DFT results

monoclinic lutetium niobate (space group No. 13)
functional: DFT-LDA
remark: doubtful: it includes the strain energy of another functional's geometry
formation energy from the elements: -3.55 eV atom⁻¹

monoclinic KNaIn₂Br₄ (space group No. 10)
functional: HSE
formation energy from the elements: -1.27 eV atom⁻¹

Co2Al2SiGe (space group Imma)
functional: GGA-PBEsol
formation energy from the elements: -0.44 eV atom⁻¹

rhombohedral La₃Se₂SF₃ (space group No. 155)
functional: r2SCAN+SOC
formation energy from the elements: -3.35 eV atom⁻¹

monoclinic MgHg₂S₃ (space group No. 9)
functional: GGA-PBEsol
formation energy from the elements: -0.60 eV atom⁻¹

tetragonal Zn₄S₂SeTe (space group No. 115)
functional: DFT-LDA
formation energy from the elements: -0.60 eV atom⁻¹

cubic TiOs₂Ge (space group No. 225)
functional: GGA-PBEsol
formation energy from the elements: -0.39 eV atom⁻¹

Ta2W7 (space group P-3m1)
functional: r²SCAN
formation energy from the elements: -0.08 eV atom⁻¹

orthorhombic Rb₂PtO₂ (space group No. 71)
functional: SevenNet-l3i5 (machine-learned potential)
formation energy from the elements: -0.98 eV atom⁻¹

tetragonal ZnVGe (space group No. 129)
functional: SevenNet-l3i5 (machine-learned potential)
formation energy from the elements: -0.18 eV atom⁻¹

tetragonal CuPt₄ (space group No. 87)
functional: MACE-MPA-0 (machine-learned potential)
formation energy from the elements: -0.07 eV atom⁻¹

TlAlPAs (space group R3m)
functional: GGA-PBEsol
formation energy from the elements: -0.11 eV atom⁻¹